DFT results

According to diffusion Monte Carlo on cohesion (with LDA's fixed nodes), RbSrI3 [Cmcm, no. 63] has a DMC cohesive energy of 3.26 eV/atom.

According to diffusion Monte Carlo on cohesion (with LDA's fixed nodes), C6H14N4 [C2/c, no. 15] has a DMC cohesive energy of 4.13 eV/atom.

According to diffusion Monte Carlo on cohesion (with LDA's fixed nodes), CaAl12O19 [P63/mmc] has a DMC cohesive energy of 6.42 eV/atom.

In the lab, BaBr2 (Pnma) shows a cohesive energy of 4.04 eV per atom (heats of formation). At the diffusion Monte Carlo on cohesion (with LDA's fixed nodes) level, orthorhombic BaBr2 [Pnma] shows a DMC cohesive energy of 4.24 eV/atom.